Computed values

Task: estimate the HSE06 hybrid DFT result for RhCu2 intermetallic [P-62m].
Answer: calculated band gap E_g 0.00 eV

Task: estimate the r2SCAN meta-GGA result for ZrTiSSe3 [P3m1] (remark: doubtful: it includes the strain energy of another functional's geometry).
Answer: formation energy per atom -1.48 eV per atom

Q: What does r2SCAN meta-GGA give for TaNb3V4Al4 [Pmm2]?
A: The mass per unit volume is 6.880 g cm⁻³, the average nearest-neighbor distance ⟨d_NN⟩ is 2.649 Å, the cell length a is 4.932 Å, the unit cell dimension b is 5.132 Å, the c lattice constant is 7.355 Å and the average distance from Ta to its 16 nearest neighbors is 3.013 Å.

Q: What does r²SCAN+D3(BJ) give for Sc2S2Se [R-3m]?
A: The effective mass of electrons is 0.83 m0.

Q: What does GGA-PBEsol give for HfSnSi2O8 [Cmmm]?
A: The ε_s is 16.6.

Q: What does HSE06 hybrid DFT give for TaRu2Ti [Fm-3m]?
A: The mean density of states in a window of roughly ±0.2 eV centred on E_F is 0.525 states/eV per atom and the Fermi velocity averaged over the Fermi surface is 4.343 10⁵ m/s.

Q: What does PET-OMat-S (machine-learned potential) give for HfTiIn intermetallic [P4/nmm] (constrained to the HfZrIn lattice)?
A: The lowest ω_opt(Γ) (< 0 if imaginary) is 71.76 cm-1.

Task: estimate the MACE-MPA-0 (machine-learned potential) result for AlGaNP [R3m] (+0.5% isotropic strain within the (0001) plane).
Answer: mean atomic volume 16.0 Å³/atom

Task: estimate the rigid-ion Morse (force field) result for BaSr2ZnSi2O8 [P-3m1] (-2.25% biaxial strain in the (11-20) plane, other dimensions held).
Answer: energy relative to the unstrained structure 10.76 meV atom⁻¹ and average in-plane stress (tensile positive) -6.122 GPa

Task: estimate the HSE06 hybrid DFT result for Ba4Ge2SeS7 [P1] (on the lattice of Ba4Si2SeS7).
Answer: calculated band gap E_g 3.18 eV

Task: estimate the r²SCAN0 result for Al3PSb2 [P3m1].
Answer: calculated direct band gap 1.910 eV

Q: What does SOGGA give for barium tantalum oxide (BaTa2O6) [P4/mmm] (constrained to the SrTa2O6 lattice)?
A: The lowest ω_opt(Γ) (< 0 if imaginary) is 72.59 cm-1.

Q: What does DFT-LDA give for copper aluminum gallium sulfide (Cu4AlGaS6) [Cm] (-1.2% isotropic strain within the (001) plane)?
A: The mean density of states in a window of roughly ±0.4 eV centred on E_F is 0.500 states/eV per atom.

Q: What does MACE-MPA-0 (machine-learned potential) give for brownmillerite-type In2Sr2O5 ((100) plane strained biaxially by +2.4%, remaining dimensions unchanged)?
A: The energy relative to the unstrained structure is 11.67 meV atom⁻¹ and the average in-plane stress (tensile positive) is 4.513 GPa.

Task: estimate the rigid-ion Morse (force field) result for scandium zinc oxide (Sc2ZnO4) [R3m].
Answer: isotropic shear modulus μ (Hill approximation) 55.18 GPa, VRH-averaged elastic modulus E 149.1 GPa, stiffness matrix element C11 276.8 GPa, stiffness matrix element C12 205.1 GPa, stiffness matrix element C13 91.08 GPa and stiffness matrix element C33 226.1 GPa

Q: What does WC give for InAg2BSe4 [I-4]?
A: The calculated direct band gap is 0.564 eV.